Formula; Space group; Theory; Remark; Excess enthalpy over a mechanical mixture of Pnma LaLuO3 and Pnma LaScO3 [meV atom⁻¹]
monoclinic ScLuLa2O6; P21/c; rMS-RPBEl; doubtful: it includes the strain energy of another functional's geometry; 4.595